gas-phase dissociative electron attachment e⁻ + LaH(tBu)2 → La(tBu)2 + H⁻ / r2SCAN-D4//ωB97X-D3(BJ) (remark: not checked against measurements) / minimum energy thermochemically required for the reaction at 0 K: 2.10 eV
the gas-phase dissociative ionization e⁻ + SiCl(NMe2)3 → SiCl(NMe2)2 + NMe2⁺ (rearranged) + 2 e⁻ / B2GP-PLYP-D3(BJ)//ωB97X-D3(BJ) (remark: not checked against measurements) / minimum energy thermochemically required for the reaction at 0 K: 9.93 eV
gas-phase DEA reaction ReOF4 + e⁻ → ReF4⁻ + O / CCSD(T)//ωB97X-D3(BJ) (remark: not checked against measurements; some of this molecule's thresholds have a large triples correction; a ground state's spin is unsure) / minimum energy thermochemically required for the reaction at 0 K: 3.14 eV
gas-phase dissociative electron attachment e⁻ + SbCl3(PMe3) → SbCl2(PMe3)⁻ + Cl / ωB97M-V//ωB97X-D3(BJ) (remark: not checked against measurements) / minimum energy thermochemically required for the reaction at 0 K: 1.21 eV
dissociative (e,2e) ionization of gas-phase ZrCl4(AsH3) to AsH3⁺ and neutral ZrCl4 / CCSD(T)//ωB97X-D3(BJ) (remark: not checked against measurements) / minimum energy thermochemically required for the reaction at 0 K: 9.97 eV
gas-phase dissociative ionization e⁻ + Cu(acac)(thf) → Cu(acac) + THF⁺ + 2 e⁻, acac: acetylacetonato, thf: tetrahydrofuran / ωB97M-V//ωB97X-D3(BJ) (remark: not checked against measurements) / minimum energy thermochemically required for the reaction at 0 K: 10.10 eV
dissociative electron attachment to Mg(OH)(N,N'-dimethylacetamidinate) in the gas phase, giving Mg(OH) + the N,N'-dimethylacetamidinate anion, Me-amd: N,N'-dimethylacetamidinato / B2GP-PLYP-D3(BJ)//ωB97X-D3(BJ) (remark: not checked against measurements) / minimum energy thermochemically required for the reaction at 0 K: 2.65 eV
gas-phase dissociative electron attachment e⁻ + SeMe(tBu) → Se(tBu) + CH3⁻ / B2GP-PLYP-D3(BJ)//ωB97X-D3(BJ) (remark: not checked against measurements) / minimum energy thermochemically required for the reaction at 0 K: 2.63 eV
gas-phase dissociative ionization e⁻ + YEt2(NH2) → YEt2 + NH2⁺ + 2 e⁻ / CCSD(T)//ωB97X-D3(BJ) (remark: not checked against measurements) / minimum energy thermochemically required for the reaction at 0 K: 15.45 eV
gas-phase dissociative electron attachment e⁻ + CrCp(CO)2(NO) → Cr(CO)2(NO)⁻ + Cp / B2GP-PLYP-D3(BJ)//ωB97X-D3(BJ) (remark: not checked against measurements; the double hybrid and the other functionals disagree) / minimum energy thermochemically required for the reaction at 0 K: 5.22 eV
the gas-phase dissociative ionization e⁻ + InF3(SMe2) → InF3 + Me2S⁺ + 2 e⁻ / CCSD(T)//ωB97X-D3(BJ) (remark: not checked against measurements) / minimum energy thermochemically required for the reaction at 0 K: 9.94 eV
the gas-phase dissociative ionization e⁻ + CoCp(C2Me2) → Co(C2Me2)⁺ + Cp + 2 e⁻, C2Me2: 2-butyne / r2SCAN-D4//ωB97X-D3(BJ) (remark: not checked against measurements; a ground state's spin is unsure) / minimum energy thermochemically required for the reaction at 0 K: 10.09 eV
gas-phase ion-pair formation e⁻ + Cu(acac)(thf) → Cu(acac)⁻ + THF⁺ + e⁻, acac: acetylacetonato, thf: tetrahydrofuran / ωB97M-V//ωB97X-D3(BJ) (remark: not checked against measurements) / minimum energy thermochemically required for the reaction at 0 K: 9.80 eV
gas-phase dissociative ionization e⁻ + Co(NH2)(iPr-amd) → Co(NH2)⁺ + iPr-amd + 2 e⁻, iPr-amd: N,N'-diisopropylacetamidinato / ωB97M-V//ωB97X-D3(BJ) (remark: not checked against measurements) / minimum energy thermochemically required for the reaction at 0 K: 11.25 eV
dissociative (e,2e) ionization of gas-phase Cr(C2H4)(CO)5 to CO⁺ and neutral Cr(C2H4)(CO)4 / ωB97M-V//ωB97X-D3(BJ) (remark: not checked against measurements) / minimum energy thermochemically required for the reaction at 0 K: 15.54 eV
gas-phase dissociative electron attachment e⁻ + PH(NEt2)2 → P(NEt2)2⁻ + H / PBE0-D3(BJ)//ωB97X-D3(BJ) (remark: not checked against measurements) / minimum energy thermochemically required for the reaction at 0 K: 2.57 eV
gas-phase dissociative electron attachment e⁻ + Y(NH2)(OEt)2 → Y(NH2)(OEt) + OEt⁻ / PBE0-D3(BJ)//ωB97X-D3(BJ) (remark: not checked against measurements) / minimum energy thermochemically required for the reaction at 0 K: 3.09 eV
process e⁻ + Pt(OH)(Me-amd)(g) → Pt(OH)(g) + Me-amd⁺(g, rearranged) + 2 e⁻, Me-amd: N,N'-dimethylacetamidinato / r2SCAN-D4//ωB97X-D3(BJ) (remark: not checked against measurements) / minimum energy thermochemically required for the reaction at 0 K: 12.09 eV
gas-phase dissociative ionization e⁻ + PdH(hfac) → PdH⁺ + hfac + 2 e⁻, hfac: hexafluoroacetylacetonato / ωB97M-V//ωB97X-D3(BJ) (remark: not checked against measurements) / minimum energy thermochemically required for the reaction at 0 K: 11.26 eV
gas-phase dissociative ionization e⁻ + WCl5(NMe3) → WCl5 + NMe3⁺ + 2 e⁻ / r2SCAN-D4//ωB97X-D3(BJ) (remark: not checked against measurements) / minimum energy thermochemically required for the reaction at 0 K: 8.46 eV
gas-phase DEA reaction ZrCl4(NH3) + e⁻ → ZrCl3(NH3)⁻ + Cl / CCSD(T)//ωB97X-D3(BJ) (remark: not checked against measurements) / minimum energy thermochemically required for the reaction at 0 K: 3.76 eV
the gas-phase dissociative electron attachment e⁻ + ZrF4(NCMe) → ZrF3(NCMe)⁻ + F, NCMe: acetonitrile / CCSD(T)//ωB97X-D3(BJ) (remark: not checked against measurements) / minimum energy thermochemically required for the reaction at 0 K: 4.23 eV
gas-phase ion-pair formation e⁻ + Co(vtms)(CO)(NO) → Co(vtms)(CO)⁺ + NO⁻ + e⁻, vtms: vinyltrimethylsilane / ωB97M-V//ωB97X-D3(BJ) (remark: not checked against measurements; spin-contaminated) / minimum energy thermochemically required for the reaction at 0 K: 7.46 eV
gas-phase dissociative ionization e⁻ + SbCl2(NEt2) → SbCl(NEt2)⁺ + Cl + 2 e⁻ / B2GP-PLYP-D3(BJ)//ωB97X-D3(BJ) (remark: not checked against measurements) / minimum energy thermochemically required for the reaction at 0 K: 9.99 eV